SevenNet-0 (machine-learned potential) run on scandium chromium carbide (ScCr4C4) (space group No. 87), external pressure of 6 GPa finished: cell volume per atom = 10 Å^3/atom
r2SCAN+D3(BJ) run on CO2 (space group No. 60), external pressure of 0.5 GPa (remark: doubtful) finished: hole effective mass (harmonic mean over directions) = 2.809 m_e
MS-B86bl run on CaSe (space group Pm-3m) finished: cell volume per atom = 25 Å^3/atom
LDA run on niobium oxide (Nb2O5) (space group No. 2), external pressure of 8 GPa finished: theoretical direct band gap = 2.306 eV [measured: Nb2O5 (orthorhombic, Pbam) at ambient pressure: band gap = 3.5 eV]
GLLB-SC run on ordered InBr0.8I0.2 (space group No. 12), +1.2% [001]/[010] shear strain finished: theoretical band gap = 2.3 eV
PBEsol run on ordered BaAg2In1.5Ga0.5 (space group No. 115), -1% uniaxial deformation along [110] finished: cell volume per atom = 25 Å^3/atom
SevenNet-0 (machine-learned potential) run on Nb6C5S (space group No. 162) finished: lowest zone-centre optic mode frequency (negative when imaginary) = -43.72 cm⁻¹
PBEsol run on Pd2Ag intermetallic (space group No. 139) finished: C13 = 147.6 GPa, C33 = 215.9 GPa, C44 = 79.30 GPa, ν_VRH = 0.352, vL (polycrystal) = 4.595 km s⁻¹, aggregate shear-wave velocity VS = 2.194 km s⁻¹
CAM-B3LYP run on strontium bismuth iodide (Sr2BiI) (space group No. 166) finished: cell volume per atom = 42 Å^3/atom
r2SCAN run on titanium aluminum oxide (Ti2AlO) (space group No. 194) finished: C33 = 298.6 GPa, C44 = 116.3 GPa, ν_VRH = 0.238, vL (polycrystal) = 8.291 km s⁻¹, aggregate shear-wave velocity VS = 4.862 km s⁻¹, θD from elastic constants = 686.0 K
SCAN run on YScSe (space group P4/nmm) (remark: doubtful: it includes the strain energy of another functional's geometry) finished: formation enthalpy = -1.2 eV atom⁻¹
PBEsol+SOC run on BaPdRuGe2 (space group I-4m2), on the lattice of CaPdRuGe2 finished: average DOS within approximately ±0.2 eV of the Fermi level = 0.493 states/eV per atom
PBEsol+D3(BJ) run on SrGa2 (space group P6/mmm), +4.5% uniaxial strain along [1-100] finished: cell volume per atom = 25 Å^3/atom
MACE-MPA-0 (machine-learned potential) run on V2Rh3Pt (space group Cmmm) finished: cell volume per atom = 14 Å^3/atom
MACE-MPA-0 (machine-learned potential) run on SrLaAgS2Se (space group No. 63) finished: formation enthalpy = -1.6 eV atom⁻¹
BEEF-vdW run on Pd4CuAg intermetallic (space group No. 12), lattice parameters set to Pd4CuIn values finished: average DOS within approximately ±0.2 eV of the Fermi level = 1.496 states/eV per atom